First-principles data

[DFT (r2SCAN)] Cu in fcc Al: grain-boundary diffusion, Σ9 (221)[1-10] symmetric tilt (remark: this method missed its lab check): E_m of the substitutional Cu–Al vacancy pair along [1-10] = 0.53 eV, E_m of the substitutional Cu–Al vacancy pair along [11-4] = 0.88 eV, E_m^[1-10] (Cu interstitial/interstitialcy) = 0.57 eV, E_m^[11-4] (Cu interstitial/interstitialcy) = 1.28 eV